DFT results

In$_{2}$Tl$_{3}$Cl$_{2}$Br$_{3}$ (space group Cm), +2.4% biaxial strain parallel to (001), zero out-of-plane strain
functional: CHGNet 0.3.0 (machine-learned potential)
remark: without LO-TO splitting
highest phonon wavenumber at q = 0 (without LO–TO splitting): 108 cm^-1

AlAg$_{2}$Y (space group Fm$\bar{3}$m)
functional: PBEsol
mean atomic volume: 19 Å³ per atom

Mg$_{3}$VSe$_{4}$ (space group P$\bar{4}$3m)
functional: PET-OMat-S (machine-learned potential)
longitudinal sound velocity v$_{l}$ (polycrystalline): 3.128 km s⁻¹
isotropic aggregate V$_{S}$: 1.639 km s⁻¹
Debye temperature from elastic wave velocities: 177.5 K

AuPtAg$_{10}$ (space group Fmmm), -1.5% equibiaxial strain in (100)
functional: PBEsol
remark: without LO-TO splitting
highest phonon wavenumber at q = 0 (without LO–TO splitting): 185 cm^-1